Formula  Space group  Case  Functional  Remark  Surface energy [J/m²]
calcium bismuth tantalum oxide (Ca2BiTaO6)  R3  (0001) face  r2SCAN  may be polar  1.00
gallium aluminum sulfide (GaAlS3)  Cc  (2 0 1) face  r²SCAN+rVV10  -  0.65